[PBEsol on rescaled r²SCAN geometries] copper (space group Fm-3m), cleavage along a (111) plane decorated with He interstitials, Γ_He = 4.52 nm⁻² (1 per 4 primitive 2D cells), cell charge q = 0, cleaved between atomic planes spaced by 2.06 Å (remark: not checked against measurements; the guests' form in the crystal is probably only metastable): relaxed ΔW_sep per He atom (bulk-to-surface E_seg, negative if embrittling) = -4.16 eV, relative shift of the relaxed separation work from the pure-crystal value = -92.3 %, relaxed W_sep (total for the two surfaces) = 0.254 J/m2
[r²SCAN] Al (space group Fm-3m), cleavage through a sheet of interstitial He in the (111) plane, 3.63 He per nm² or 1 per 4 primitive cells of the plane, neutral cell, cut between atomic planes 2.30 Å apart (remark: not checked against measurements; the guests by themselves already part the crystal): relaxed ΔW_sep per He atom (bulk-to-surface E_seg, negative if embrittling) = -3.71 eV, relative shift of the relaxed separation work from the pure-crystal value = -114.1 %, relaxed W_sep (total for the two surfaces) = -0.266 J/m2